{"compound": "(001)-oriented Pt2Cu surface", "space_group": "Cmcm", "system": "7.7 Å thin film", "method": "r2SCAN+SOC", "work function [eV]": 5.3}
{"compound": "La3RuIn", "system": "(10-10) film, film thickness ~13 Å, plane indexed on the ordered lattice", "method": "r²SCAN", "work function [eV]": 2.9}
{"compound": "(100)-oriented Np2Rh2In surface", "space_group": "P4/mbm", "system": "11.2 Å thin film", "method": "GGA-PBEsol", "work function [eV]": 3.3}
{"compound": "(110)-oriented IrCoGe2 surface", "space_group": "P4/mmm", "system": "6.2 Å thin film", "method": "vdW-DF2", "work function [eV]": 5.0}
{"compound": "PrRh2Si2", "space_group": "I4/mmm", "system": "(100) surface, 4.0 Å film", "method": "PBEsol+U", "work function [eV]": 4.1}
{"compound": "Nb2C", "system": "(010) film, ≈8 Å thick, Nb → Zr substitution at the outermost Nb sites", "method": "r²SCAN", "work function [eV]": 2.9}
{"compound": "TiCo2Si", "system": "(110) film, ≈8 Å thick, Co → Fe substitution at the outermost Co sites", "method": "HSE", "work function [eV]": 4.6}
{"compound": "(100)-oriented Ca2Al3 surface", "space_group": "Fdd2", "system": "7.6 Å thin film", "method": "r²SCAN", "work function [eV]": 3.0}
{"compound": "(110)-oriented ZrRhAs surface", "space_group": "F-43m", "system": "10.7 Å thin film", "method": "DFT-LDA", "work function [eV]": 4.2}
{"compound": "(001)-oriented orthorhombic NiGe surface", "space_group": "Pnma", "system": "11.5 Å thin film", "method": "rev-vdW-DF2", "work function [eV]": 4.7}
{"compound": "AgCu3", "space_group": "R-3m", "system": "(11-20) surface, 5.3 Å film", "method": "BEEF-vdW", "work function [eV]": 4.5}
{"compound": "(101)-oriented ordered Ta0.5Nb0.5C surface", "space_group": "I4_1/amd", "system": "4.0 Å thin film", "method": "r²SCAN", "work function [eV]": 3.2}
{"compound": "(010)-oriented MnFe5Al6 surface", "space_group": "Cmmm", "system": "6.1 Å thin film", "method": "HSE", "remark": "doubtful", "work function [eV]": 4.6}
{"compound": "Lu5Ir2", "space_group": "C2/c", "system": "(001) surface, 10.4 Å film", "method": "HSE", "work function [eV]": 3.3}
{"compound": "YIr2O6", "system": "(11-20) film, about 10 Å thick, orientation given in the ordered crystal's axes, with nitrogen in place of the outermost oxygen", "method": "GGA-PBEsol", "work function [eV]": 5.8}
{"compound": "Mg3Zr4", "space_group": "P63/m", "system": "(0001) surface, 7.5 Å film", "method": "HSE", "work function [eV]": 4.0}